Calculated properties

Crystal; Symmetry; Theory; Result
BaBr₈LiPu₂; P2/m, No. 10; r2SCAN+rVV10; "abs(m_spin) on Pu (SOC) 5.04 μ_B; spin contribution to the total magnetic moment with SOC 10.73 μB per formula unit"
MnRhIr2; I-4m2; r2SCAN; abs(m_spin) on Mn (SOC) 3.61 μ_B
Fe₂O₂₄P₆SbTi₃; P1, No. 1; r2SCAN+U; "abs(m_spin) on Fe (SOC) 3.53 μ_B; spin contribution to the total magnetic moment with SOC 9.00 μB per formula unit"
AmF₈Fr₃; I4/mmm, No. 139; r2SCAN; "abs(m_spin) on Am (SOC) 3.61 μ_B; spin contribution to the total magnetic moment with SOC 3.83 μB per formula unit"